bare AlN(10-10), C atom (in C8H24N4Ta; bonded to 3 H and N; C-N 1.48 Å; one of 6 alike) of reacted Ta(NMe2)5 (split into C8H24N4Ta (on Al and N) and C2H6N (on Al)), coverage 0.59 per nm²; HSE06 ΔSCF on r2SCAN+rVV10 geometries (remark: not checked against measurements; other products may be lower); core-level C 1s binding-energy shift relative to C bonded to 3 H and N in gaseous Ta(NMe2)5 0.54 eV
Ni2Al3 [P-3m1, trigonal], Co_Al center, most favorable crystallographically distinct site, rich conditions limited only by the pure elements or spontaneous vacancies, no other intermetallics or compounds included; r2SCAN (remark: not checked against measurements); heat of solution of bulk cobalt at the Ni-rich limit 0.71 eV; heat of solution of bulk cobalt at the Al-rich limit 1.77 eV